Relaxed structures from a DFT study of interstitial H near the interface of amorphous ZrO2 on amorphous Al2O3

They can include metastable forms and reference structures, such as a clean host or a free molecule. Learned potentials proposed many of the starting structures, and made any amorphous part.

A periodic cell (Al52HO158Zr40, charge -1), relaxed in r2SCAN:
251
Lattice="11 0 0 0 11 0 0 0 23.5601" pbc="T T T"
Al 3.293 7.094 0.042
O 0.722 4.475 0.152
Zr 0.033 6.525 0.276
Zr 1.171 9.401 0.344
Zr 4.637 2.272 0.421
O 2.36 0.105 0.549
O 9.615 3.046 0.517
O 3.747 5.368 0.505
O 7.17 7.252 0.469
Zr 8.125 1.76 0.831
Zr 8.066 8.909 1.043
Zr 4.521 9.939 1
O 1.773 7.483 1.185
O 10.163 8.298 1.174
O 4.433 7.757 1.322
O 8.669 10.937 1.475
O 7.405 4.978 1.566
O 0.901 1.888 1.661
O 6.355 9.835 1.695
Zr 5.311 5.795 1.905
O 4.306 1.119 1.983
O 5.006 3.689 1.998
O 10.116 5.657 2.033
Zr 0.007 3.737 2.183
O 1.08 9.691 2.406
O 6.913 1.571 2.572
Zr 2.211 0.592 2.748
O 3.515 9.888 2.733
O 1.606 4.346 3.078
O 8.361 8.88 3.106
Zr 2.832 8.001 3.205
Zr 8.355 5.359 3.305
O 3.827 6.209 3.321
Zr 10.522 8.502 3.281
O 6.614 6.658 3.399
Zr 7.441 10.769 3.483
Zr 5.203 2.407 3.597
O 9.504 3.6 3.605
H 10.213 10.314 3.606
O 1.107 7.21 3.9
O 3.355 1.619 4.144
O 6.979 3.977 4.227
O 8.917 0.883 4.343
O 1.046 0.757 4.448
O 9.367 7.008 4.398
O 6.027 9.62 4.459
Zr 2.671 5.02 4.603
O 4.425 3.983 4.667
Zr 7.41 7.919 4.88
Zr 8.339 2.63 5.113
O 3.377 8.44 5.125
O 6.4 1.583 5.22
O 10.95 8.979 5.287
Zr 10.415 10.918 5.459
O 1.822 3.406 5.635
O 8.44 9.681 5.588
O 7.483 6.027 5.798
Zr 2.357 1.435 5.991
Zr 5.81 4.79 6.006
O 1.569 5.912 6.147
Zr 10.886 7.111 6.072
Zr 4.732 9.457 6.133
O 4.144 0.422 6.307
O 10.118 2.085 6.329
O 10.118 5.137 6.292
O 4.139 5.956 6.42
O 6.474 8.354 6.663
O 7.639 3.499 6.809
O 1.316 10.906 6.803
O 4.803 3.291 7.203
Zr 0.686 4.097 7.178
Zr 5.755 1.46 7.391
O 1.097 8.045 7.522
Zr 7.811 9.746 7.543
O 7.798 0.859 7.571
Zr 8.45 5.287 7.595
O 9.909 10.499 7.574
Zr 2.854 6.903 7.698
O 9.375 7.311 7.694
O 1.583 2.355 7.928
O 5.831 10.409 7.935
O 6.374 5.342 8.027
O 3.759 8.748 7.97
Zr 9.558 1.634 8.262
Zr 0.728 9.868 8.413
O 9.985 3.77 8.478
O 1.523 5.417 8.533
O 3.967 1.026 8.895
Zr 5.066 4.222 9.045
O 6.165 2.431 9.219
O 4.061 6.069 9.427
O 0.014 0.763 9.53
O 8.371 9.306 9.476
Zr 4.308 10.069 9.525
O 8.56 5.609 9.627
Zr 2.239 1.776 9.784
O 3.193 3.654 9.83
O 2.182 10.418 9.814
Zr 9.468 7.474 9.91
O 8.921 2.171 10.139
O 0.04 8.751 10.061
O 5.781 8.507 10.161
O 2.268 7.421 10.291
Zr 2.085 5.346 10.489
Zr 9.596 4.064 10.63
O 0.79 3.719 10.657
O 5.826 10.967 10.695
Zr 5.621 1.906 11.111
O 5.592 4.062 11.087
O 10.664 6.085 11.092
Zr 4.471 7.283 11.077
Zr 7.279 9.626 11.182
Zr 10.185 0.851 11.463
O 3.706 1.596 11.466
O 3.676 9.131 11.457
O 8.459 7.875 11.607
Zr 1.56 8.973 11.553
O 1.284 1.441 11.774
O 8.219 0.342 11.948
O 8.246 4.473 12.171
O 3.247 5.926 12.203
O 6.174 6.581 12.215
O 10.164 2.724 12.29
Al 6.523 4.85 12.291
O 10.94 10.11 12.312
Al 0.873 3.176 12.376
Al 2.737 1.226 12.92
O 6.474 2.115 12.945
Al 10.782 6.299 12.87
O 1.143 7.471 13.032
Al 7.558 7.368 13.121
O 0.678 4.793 13.215
O 6.957 9.114 13.173
O 2.115 10.472 13.403
Al 8.114 1.345 13.524
O 2.221 2.909 13.546
O 9.115 6.339 13.696
O 4.243 0.649 13.842
Al 2.747 6.601 13.799
O 9.809 0.737 13.882
O 6.623 4.635 14.055
Al 8.411 4.56 14.135
O 3.565 8.191 14.142
Al 0.32 10.673 14.061
Al 5.625 1.536 14.41
Al 3.581 10.013 14.426
O 8.643 2.828 14.475
O 7.029 0.472 14.731
O 4.387 5.869 14.669
Al 1.532 4.08 14.84
Al 6.861 9.701 14.844
O 6.782 7.322 14.911
O 0.859 1.193 15.075
Al 10.222 2.118 15.095
O 1.955 5.824 15.247
Al 4.919 7.536 15.183
Al 5.407 4.623 15.312
O 5.19 9.495 15.447
O 10.825 9.635 15.404
O 10.837 3.823 15.489
O 5.222 2.826 15.564
O 8.238 9.175 15.824
O 8.434 5.207 15.967
O 3.048 10.764 15.954
Al 8.211 7.302 16.079
Al 2.19 1.315 16.222
O 2.392 3.175 16.166
O 9.986 7.072 16.389
O 9.65 1.214 16.513
Al 9.335 10.412 16.542
Al 10.245 5.176 16.606
Al 0.062 8.445 16.686
O 4.327 7.367 16.851
Al 2.261 6.235 16.988
O 5.862 4.889 17.062
Al 4.346 10.279 17.168
Al 5.499 2.398 17.325
O 1.626 7.901 17.338
O 5.274 0.728 17.423
O 7.243 2.835 17.533
Al 7.649 4.642 17.503
O 0.719 5.481 17.534
O 7.368 7.16 17.672
Al 8.51 1.645 17.752
O 10.355 9.681 17.823
O 8.022 10.965 17.802
O 2.474 1.521 17.93
Al 2.529 3.364 17.957
Al 5.623 7.62 17.995
O 9.579 4.349 18.099
O 3.193 5.161 18.062
O 5.551 9.343 18.205
O 2.97 10.043 18.387
O 4.396 3.146 18.576
Al 4.901 4.969 18.628
Al 2.124 8.631 18.88
Al 6.91 10.216 18.903
O 1.159 3.518 19.129
Al 0.151 5.027 19.215
O 7.62 5.103 19.245
O 9.125 2.042 19.322
O 5.317 6.573 19.348
Al 2.684 0.481 19.438
Al 10.697 10.35 19.43
Al 8.02 6.944 19.45
O 0.858 0.607 19.742
O 9.747 6.83 19.673
O 7.687 8.835 19.702
Al 8.816 3.823 19.776
O 0.677 8.955 19.869
O 1.136 6.226 20.138
O 3.064 7.892 20.139
O 6.702 0.407 20.272
Al 0.989 2.285 20.392
O 5.343 4.416 20.426
O 2.744 1.971 20.465
Al 3.975 3.187 20.56
Al 0.012 7.511 20.646
O 9.457 10.785 20.576
Al 8.261 1.263 20.723
O 10.264 4.213 20.731
O 3.768 10.611 20.733
Al 2.699 6.28 20.983
O 7.838 3.024 21.055
Al 5.721 6.061 21.158
O 7.267 6.944 21.159
O 2.977 4.493 21.308
Al 5.274 0.279 21.446
Al 7.26 8.676 21.412
Al 3.978 8.851 21.355
O 5.071 2.209 21.57
O 5.672 9.347 21.715
Al 6.376 3.447 21.836
O 4.325 6.925 21.908
O 0.432 2.378 22.097
Al 9.543 10.621 22.325
O 0.051 8.024 22.356
O 8.447 0.98 22.5
Al 10.34 3.842 22.563
O 6.384 5.059 22.565
O 1.935 6.301 22.616
O 8.432 9.277 22.583
O 9.416 5.477 22.924
O 3.098 8.899 22.979
Al 2.469 4.523 23.085
O 0.079 10.921 23.086
O 5.111 0.366 23.22
O 2.753 2.748 23.403
Al 1.282 1.49 23.484
O 6.586 2.699 23.495
Al 7.747 5.68 23.501

A periodic cell (Al52HO158Zr40, charge -1), relaxed in r2SCAN:
251
Lattice="11 0 0 0 11 0 0 0 23.5601" pbc="T T T"
Al 7.861 5.277 0.019
Zr 0.019 6.498 0.271
Zr 1.141 9.374 0.275
Zr 4.557 2.193 0.444
O 3.922 5.223 0.443
O 2.413 0.074 0.499
O 6.753 6.728 0.645
Zr 8.137 2.178 0.862
Zr 8.1 8.183 0.901
Zr 4.612 9.839 0.905
O 10.194 8.583 0.959
O 8.681 0.175 1.206
O 4.364 7.623 1.399
O 6.505 9.526 1.449
O 1.454 7.505 1.466
O 0.97 1.766 1.737
O 7.526 4.618 1.726
Zr 5.443 5.631 1.919
O 4.393 0.971 2.019
H 9.717 2.697 2.024
O 4.935 3.566 2.086
O 9.905 6.262 2.154
O 0.978 9.77 2.402
O 6.956 1.631 2.6
O 3.549 9.733 2.611
Zr 2.243 0.385 2.672
Zr 10.649 8.12 2.946
O 8.588 8.856 2.941
Zr 7.553 10.698 2.941
O 1.427 4.236 2.988
Zr 2.968 7.855 3.117
O 6.777 6.652 3.343
Zr 0.202 2.779 3.386
O 3.905 6.066 3.354
Zr 8.41 5.316 3.475
Zr 5.148 2.32 3.661
O 1.256 6.946 3.989
O 3.249 1.505 4.125
O 9.525 3.725 4.2
O 8.917 0.657 4.253
O 0.816 0.948 4.304
O 6.853 3.896 4.291
O 6.237 9.693 4.332
Zr 2.566 4.923 4.456
O 9.466 7.024 4.502
O 4.248 3.843 4.793
Zr 7.517 7.986 4.833
O 0.045 9.066 4.825
O 3.472 8.462 5.002
Zr 8.165 2.431 5.206
O 6.238 1.626 5.38
O 1.391 3.329 5.41
Zr 10.311 10.791 5.542
O 7.517 5.995 5.731
Zr 0.185 7.171 5.786
O 8.634 9.473 5.774
Zr 2.281 1.426 5.979
Zr 5.785 4.757 6.021
Zr 4.798 9.485 6.027
O 1.75 5.794 6.157
O 4.071 0.404 6.34
O 10.024 1.9 6.298
O 4.28 6.047 6.489
O 6.44 8.344 6.548
O 10.254 5.528 6.604
O 1.253 10.873 6.666
O 7.767 3.524 6.838
Zr 0.701 4.158 7.235
O 4.842 3.301 7.272
O 1.079 8.067 7.395
O 7.773 0.792 7.528
Zr 5.712 1.397 7.474
Zr 8.431 5.384 7.601
O 9.945 10.453 7.635
Zr 2.946 6.888 7.705
Zr 7.84 9.535 7.662
O 1.744 2.415 7.827
O 3.725 8.773 7.899
O 6.391 5.341 8.028
O 8.814 7.576 7.987
O 5.829 10.329 7.95
Zr 9.497 1.596 8.254
O 10.062 3.704 8.444
Zr 0.773 9.858 8.427
O 1.576 5.452 8.558
O 3.991 1.012 8.921
Zr 5.106 4.231 9.083
O 6.187 2.42 9.269
O 0.074 0.825 9.489
O 4.098 6.086 9.454
Zr 4.322 10.034 9.501
O 8.626 5.575 9.639
O 8.455 9.574 9.663
Zr 2.262 1.797 9.795
O 3.209 3.667 9.836
O 2.203 10.419 9.81
Zr 9.417 7.527 9.977
O 0.067 8.752 10.018
O 8.925 2.169 10.141
O 5.808 8.5 10.153
O 2.29 7.439 10.304
Zr 2.096 5.363 10.516
Zr 9.613 4.05 10.631
O 0.812 3.717 10.661
O 5.774 10.965 10.733
O 5.594 4.064 11.124
O 10.676 6.104 11.107
Zr 4.496 7.292 11.113
Zr 5.613 1.907 11.15
Zr 7.254 9.69 11.253
Zr 10.18 0.836 11.446
O 3.681 1.623 11.47
O 3.693 9.132 11.472
O 8.404 7.888 11.639
Zr 1.573 8.966 11.573
O 1.278 1.423 11.772
O 8.194 0.403 11.986
O 8.259 4.469 12.188
O 3.251 5.93 12.217
O 10.174 2.701 12.289
Al 6.535 4.845 12.323
O 6.171 6.578 12.253
O 10.928 10.095 12.314
Al 0.877 3.165 12.38
Al 2.723 1.215 12.93
Al 10.783 6.296 12.883
O 6.456 2.133 12.982
O 1.15 7.471 13.044
O 0.677 4.785 13.216
Al 7.545 7.378 13.164
O 6.965 9.13 13.235
O 2.107 10.449 13.413
O 2.223 2.905 13.549
Al 8.11 1.359 13.558
O 9.114 6.347 13.711
O 4.242 0.638 13.828
Al 2.752 6.591 13.823
O 9.796 0.721 13.906
O 6.62 4.622 14.082
O 3.58 8.182 14.144
Al 0.299 10.658 14.083
Al 8.411 4.565 14.16
Al 5.609 1.531 14.429
Al 3.585 10.007 14.438
O 8.652 2.832 14.488
O 4.38 5.847 14.679
O 7.019 0.489 14.766
Al 1.522 4.073 14.848
O 6.778 7.315 14.934
Al 6.861 9.723 14.897
O 0.867 1.19 15.047
Al 10.227 2.113 15.101
Al 4.92 7.519 15.194
Al 5.394 4.595 15.334
O 1.938 5.817 15.263
O 10.827 3.829 15.492
O 5.185 9.5 15.472
O 10.824 9.655 15.472
O 5.225 2.791 15.615
O 8.231 9.19 15.876
O 8.415 5.21 15.977
O 3.07 10.783 15.963
Al 8.209 7.312 16.095
Al 2.168 1.304 16.226
O 2.364 3.161 16.178
O 9.972 7.072 16.412
O 9.696 1.238 16.542
Al 10.21 5.161 16.62
Al 9.334 10.438 16.604
O 4.316 7.359 16.848
Al 0.021 8.457 16.765
Al 2.204 6.218 17.009
O 5.836 4.871 17.077
Al 4.35 10.255 17.186
Al 5.519 2.365 17.384
O 1.596 7.885 17.372
O 5.295 0.688 17.537
Al 7.618 4.676 17.534
O 7.26 2.842 17.627
O 0.666 5.473 17.569
O 7.366 7.138 17.674
O 8.019 0.045 17.8
Al 8.598 1.7 17.811
O 2.399 1.492 17.937
O 10.297 9.677 17.91
Al 2.469 3.338 17.976
Al 5.616 7.585 17.99
O 9.511 4.306 18.088
O 3.131 5.139 18.073
O 5.557 9.306 18.212
O 2.975 10.008 18.386
O 4.337 3.115 18.553
Al 4.835 4.939 18.625
Al 2.107 8.62 18.905
Al 6.886 10.266 18.854
O 1.071 3.495 19.15
Al 0.092 5.045 19.251
O 7.605 5.153 19.28
O 5.278 6.534 19.314
Al 2.647 0.435 19.433
O 9.299 1.978 19.388
Al 8.07 7.001 19.432
O 9.8 6.812 19.643
O 7.793 8.921 19.611
Al 10.58 10.29 19.601
O 0.828 0.503 19.749
Al 8.729 3.785 19.755
O 0.663 8.919 19.883
O 1.129 6.157 20.24
O 3.037 7.861 20.171
O 6.729 0.336 20.318
Al 0.924 2.174 20.329
O 2.684 1.942 20.435
O 5.259 4.385 20.397
Al 3.906 3.162 20.562
O 10.125 4.306 20.722
Al 0.041 7.487 20.672
O 3.728 10.59 20.739
Al 8.325 1.193 20.771
O 7.624 2.873 20.781
O 9.441 10.72 20.876
Al 2.717 6.247 21.025
Al 5.854 6.016 21.061
O 7.254 7.086 21.057
O 2.925 4.459 21.335
Al 3.992 8.838 21.324
Al 7.293 8.812 21.313
Al 5.257 0.261 21.426
O 4.987 2.156 21.555
O 5.659 9.349 21.668
Al 6.323 3.374 21.76
O 4.445 6.864 21.841
O 0.395 2.273 22.053
O 6.622 4.987 22.345
Al 10.413 3.722 22.361
O 0.254 8.005 22.352
O 8.498 1.264 22.561
O 8.242 9.282 22.734
O 2.116 6.349 22.754
Al 9.307 10.743 22.899
O 3.227 8.813 23.02
Al 2.438 4.508 23.098
O 5.128 0.334 23.21
O 9.096 6.508 23.238
O 0.053 10.963 23.224
O 8.961 3.785 23.315
O 0.591 4.558 23.377
Al 1.263 1.447 23.517
O 2.666 2.736 23.455
O 6.422 2.756 23.5
Al 3.633 6.965 23.467

A periodic cell (Al52HO158Zr40, charge +1), relaxed in HSE06:
251
Lattice="11 0 0 0 11 0 0 0 23.5601" pbc="T T T"
O 0.72 4.537 0.146
Zr 0.011 6.565 0.225
Zr 1.138 9.5 0.35
Zr 4.618 2.235 0.414
O 2.308 0.18 0.519
O 9.582 3.114 0.513
O 3.859 5.399 0.522
O 6.951 7.157 0.536
Zr 8.095 1.866 0.772
O 9.835 8.112 1.085
Zr 7.898 8.785 1.076
Zr 4.443 10.025 1.066
O 8.828 10.924 1.374
O 1.345 7.68 1.476
O 4.348 7.768 1.463
O 0.845 1.957 1.645
O 7.439 4.937 1.601
O 6.328 9.918 1.723
H 9.734 10.846 1.732
Zr 5.383 5.733 1.937
O 4.312 1.025 1.984
O 5.004 3.614 2.011
O 10.215 5.758 2.127
Zr 0.029 3.826 2.199
O 0.47 10.008 2.241
O 6.962 1.551 2.481
O 3.112 9.81 2.611
Zr 2.036 0.622 2.752
Zr 10.654 8.122 3.006
O 1.627 4.325 3.125
O 8.422 8.992 3.106
Zr 2.966 7.869 3.282
Zr 8.329 5.331 3.401
O 3.935 6.086 3.387
O 6.686 6.697 3.351
Zr 7.377 10.781 3.547
Zr 5.203 2.33 3.579
O 9.514 3.588 3.592
O 1.213 7.13 3.993
O 9.095 0.734 4.131
O 3.302 1.555 4.105
O 6.965 3.897 4.193
O 9.396 6.98 4.331
O 0.984 0.737 4.458
O 6.021 9.532 4.453
O 4.461 3.835 4.723
Zr 2.739 4.909 4.668
Zr 7.481 7.944 4.857
O 10.866 8.995 4.923
O 6.553 1.352 5
Zr 8.377 2.489 4.999
O 3.478 8.39 5.121
Zr 10.388 10.845 5.511
O 8.421 9.737 5.607
O 1.838 3.356 5.675
O 7.55 5.972 5.665
Zr 2.35 1.369 5.972
Zr 5.891 4.707 5.997
Zr 10.984 7.145 5.985
O 1.659 5.891 6.155
Zr 4.795 9.431 6.176
O 4.172 0.404 6.311
O 10.006 1.913 6.268
O 10.258 5.197 6.286
O 4.187 5.854 6.454
O 6.536 8.314 6.64
O 7.76 3.488 6.657
O 1.283 10.851 6.759
O 4.942 3.234 7.213
Zr 0.769 4.12 7.235
O 1.131 8.075 7.407
Zr 8.55 5.279 7.505
Zr 5.721 1.381 7.569
O 9.384 7.325 7.618
Zr 7.828 9.701 7.57
O 9.916 10.449 7.561
O 7.763 0.812 7.68
Zr 2.904 6.875 7.675
O 1.594 2.3 7.923
O 5.832 10.313 7.947
O 6.475 5.28 7.957
O 3.785 8.708 7.959
Zr 9.558 1.608 8.259
O 10.04 3.728 8.4
Zr 0.741 9.86 8.438
O 1.585 5.442 8.54
O 4.036 0.991 8.919
Zr 5.15 4.235 9.042
O 6.19 2.422 9.274
O 4.13 6.053 9.448
O 10.992 0.711 9.513
O 8.635 5.586 9.533
O 8.38 9.27 9.48
Zr 4.322 10.018 9.561
O 3.261 3.628 9.745
Zr 2.268 1.779 9.792
O 2.204 10.425 9.774
Zr 9.47 7.447 9.898
O 0.077 8.696 10.022
O 8.972 2.19 10.112
O 5.774 8.51 10.191
O 2.312 7.386 10.295
Zr 2.187 5.318 10.481
O 0.866 3.732 10.643
Zr 9.619 4.074 10.62
O 5.83 10.96 10.703
Zr 5.603 1.896 11.145
O 5.603 4.052 11.083
O 10.628 6.069 11.095
Zr 4.483 7.278 11.109
Zr 7.298 9.627 11.19
O 3.657 9.12 11.448
Zr 10.199 0.864 11.463
O 3.692 1.611 11.464
O 8.456 7.856 11.579
Zr 1.556 8.936 11.564
O 1.293 1.444 11.742
O 8.235 0.346 11.922
O 8.256 4.474 12.126
O 10.191 2.749 12.243
O 3.261 5.91 12.208
O 6.18 6.57 12.208
Al 6.538 4.839 12.286
O 10.966 10.114 12.284
Al 0.894 3.186 12.368
Al 2.729 1.222 12.928
O 6.473 2.108 12.946
Al 10.782 6.281 12.864
O 1.143 7.462 13.005
Al 7.57 7.356 13.11
O 0.691 4.791 13.221
O 6.992 9.108 13.156
O 2.113 10.478 13.418
Al 8.118 1.341 13.514
O 2.208 2.894 13.555
O 9.114 6.323 13.686
O 4.248 0.651 13.827
O 9.834 0.762 13.835
Al 2.759 6.586 13.814
O 6.631 4.631 14.047
Al 8.416 4.568 14.144
O 3.56 8.189 14.135
Al 0.321 10.679 14.062
Al 5.63 1.525 14.417
O 8.656 2.833 14.439
Al 3.586 10.022 14.441
O 7.037 0.458 14.711
O 4.391 5.866 14.664
Al 1.514 4.084 14.849
Al 6.859 9.682 14.833
O 6.783 7.342 14.901
O 0.845 1.198 15.09
Al 10.22 2.128 15.089
Al 4.912 7.54 15.181
Al 5.411 4.617 15.308
O 1.946 5.83 15.259
O 5.184 9.501 15.428
O 10.803 9.652 15.407
O 10.821 3.841 15.504
O 5.235 2.814 15.575
O 8.221 9.183 15.844
O 8.42 5.216 15.976
O 3.068 10.808 15.966
Al 8.201 7.314 16.082
Al 2.171 1.338 16.233
O 2.374 3.189 16.177
O 9.97 7.09 16.392
O 9.614 1.231 16.491
Al 9.312 10.43 16.549
Al 10.225 5.192 16.625
Al 0.038 8.469 16.698
O 4.321 7.362 16.843
Al 2.227 6.256 16.998
O 5.836 4.888 17.065
Al 4.327 10.317 17.197
Al 5.491 2.417 17.35
O 1.609 7.929 17.359
O 5.287 0.74 17.5
Al 7.623 4.683 17.525
O 7.234 2.865 17.573
O 0.682 5.529 17.575
O 7.355 7.141 17.673
Al 8.504 1.673 17.753
O 10.338 9.713 17.83
O 8.012 10.996 17.808
O 2.422 1.548 17.946
Al 2.49 3.39 17.969
Al 5.612 7.621 17.985
O 9.546 4.378 18.122
O 3.149 5.184 18.075
O 5.519 9.342 18.193
O 2.951 10.08 18.415
O 4.355 3.168 18.578
Al 4.852 4.982 18.613
Al 2.1 8.669 18.896
Al 6.857 10.261 18.867
O 1.124 3.57 19.152
O 9.133 2.035 19.333
Al 0.106 5.08 19.254
O 7.593 5.127 19.28
O 5.285 6.579 19.34
Al 8.016 6.971 19.447
Al 10.646 10.38 19.447
Al 2.624 0.523 19.452
O 9.743 6.847 19.686
O 7.66 8.87 19.66
O 0.803 0.641 19.764
Al 8.78 3.82 19.772
O 0.645 8.989 19.869
O 3.002 7.931 20.202
O 6.663 0.425 20.27
O 1.085 6.229 20.279
Al 0.929 2.324 20.39
O 5.289 4.427 20.43
O 2.686 2.02 20.481
Al 3.908 3.234 20.59
O 9.407 10.763 20.625
Al 8.233 1.254 20.714
Al 10.986 7.566 20.659
O 10.211 4.224 20.753
O 3.693 10.661 20.769
O 7.786 3.001 21.025
Al 5.749 6.072 21.109
Al 2.668 6.332 21.058
O 7.256 7.002 21.149
Al 5.234 0.299 21.431
O 2.949 4.56 21.391
Al 7.214 8.735 21.357
Al 3.937 8.926 21.36
O 5.003 2.233 21.605
O 5.629 9.392 21.653
Al 6.331 3.46 21.79
O 4.37 6.958 21.899
O 0.415 2.426 22.114
O 0.065 8.089 22.374
Al 9.451 10.601 22.382
O 8.385 0.993 22.515
O 6.421 5.061 22.512
Al 10.33 3.882 22.56
O 8.29 9.286 22.649
O 2.023 6.43 22.792
O 9.396 5.518 22.965
O 3.162 8.919 23.074
O 0.018 10.933 23.069
O 5.055 0.348 23.217
Al 2.499 4.583 23.16
Al 1.263 1.57 23.478
O 6.547 2.728 23.477
O 2.757 2.809 23.47
Al 7.721 5.66 23.526
Al 3.546 7.119 23.534
